{"formula": "AsGaInN", "sg": "Pmm2, No. 25", "xc": "LDA", "electronic density of states near the Fermi level (within about 0.4 eV) [states/eV per atom]": 0.151}
{"formula": "CoGeHf", "sg": "Pnma, No. 62", "xc": "AM05", "electronic density of states near the Fermi level (within about 0.4 eV) [states/eV per atom]": 0.693}